Computed values

Within PBEsol with a finer k-mesh on r²SCAN+rVV10 geometries, a short-circuited metal-insulator-metal stack (metal: Pt(111), insulator: wurtzite Al0.67Sc0.33N(0001)) (8 cation planes thick, ordered alloy with zigzag chains of the rarer cation, fcc Pt strained to fit the film, abrupt single-domain model, polarized from bottom to top, with one added N atom in the layer of cation plane 4 from the bottom, one per 55 Å², neutral cell) (remark: not checked against measurements) is found to have a formation energy of the added N (relative to N2 at 0 K, uncorrected) of 2.90 eV.